First-principles data

Task: estimate the DFT (r2SCAN) result for orthorhombic Ga5Ge2 (Pbca).
Answer: volume 23.7 Å³/atom

Q: What does DFT (r2SCAN) give for orthorhombic Cs2RuO4 (cesium ruthenate(VI)) (Pnma)?
A: The largest atomic moment is 0.79 μB, the magnetisation is 0.00 T and the lead of parallel spins over the best other order is -3 meV per magnetic atom.

Task: estimate the r2SCAN+U result for tetragonal CuCo3O4 (P42/mmc).
Answer: energy of formation -1.11 eV/atom

Q: What does DFT (r2SCAN) give for the hexagonal HfW4C5 (20-23) surface (P63/mmc)?
A: The surface energy is 3.41 J/m2.

Q: What does DFT (r2SCAN) give for orthorhombic Ti2MnFeRuCu (Pmm2) (remark: the magnetic order is undecided)?
A: The net moment is 0.16 μB/atom.

Task: estimate the DFT (r2SCAN) result for Fe5Si2S (P4/nmm).
Answer: energy of formation -0.25 eV/atom

Q: What does r2SCAN+rVV10 give for cubic ZrAsF (P213)?
A: The energy of formation is -2.06 eV/atom.

Q: What does DFT (r2SCAN) give for the (010) surface of Mg2GaSbN4 (Pmn21)?
A: The ionization energy is 4.93 eV.

Q: What does DFT (r2SCAN) give for monoclinic Ba3ScInSb4 (Cc)?
A: The energy of formation is -1.09 eV/atom.

Q: What does r2SCAN+rVV10 give for CuBiSb2 (P-3)?
A: The volume is 27.2 Å³/atom.

Task: estimate the DFT (PBEsol) result for orthorhombic Ti3Nb2Fe3Ru2Sb5 (Imm2) (remark: the magnetic order is undecided).
Answer: largest atomic moment 0.73 μB, magnetisation 0.09 T, size of the spin polarisation at Fermi level 36 % and lead of parallel spins over the best other order 0.0 meV per magnetic atom

Task: estimate the DFT (r2SCAN) result for orthorhombic Ba3Bi2 (Pnma).
Answer: electronic permittivity by r2SCAN 10.07